{"formula": "Sc2Zn3In3", "sg": "No. 6", "xc": "r²SCAN", "Sc 3d partial density of states at the Fermi level per eV per Sc atom": 0.66, "Zn 3d partial density of states at the Fermi level per eV per Zn atom": 0.008, "In 5s partial density of states at the Fermi level per eV per In atom": 0.040, "In 5p partial density of states at the Fermi level per eV per In atom": 0.23}
{"formula": "MnZn3", "sg": "No. 194", "xc": "r²SCAN", "spectral extent of optical hyperbolicity [eV]": 0.00, "average interband dielectric loss factor ε″ over the 800–2500 nm band": 22}